Calculated properties

formula, system, functional, "hole widening, mean in-plane move of the nearest N atoms away from the penetrating species [Å]"
one Ne atom on isolated single-sheet h-BN with a divacancy defect, at the bottom of its well within the hole, r2SCAN+rVV10, 0.00